Simulation summary

dhcp aluminum, at 1.5 GPa / DFT-PBEsol (remark: without LO-TO splitting) / maximum zone-center phonon frequency (no LO-TO splitting): 329 1/cm
W$_2$CoPt (Pmm2, #25), at 2 GPa / optB86b-vdW / cell volume per atom: 14.2 Å³ per atom
LaYTi$_2$O$_6$ (P4/mmm, #123) / DFT-PBE / density of states within about 0.2 eV of the Fermi energy: 0.419 states/eV per atom
KAg3Li4S4 (P-43m) / DFT-PBEsol (remark: without LO-TO splitting) / maximum zone-center phonon frequency (no LO-TO splitting): 378 1/cm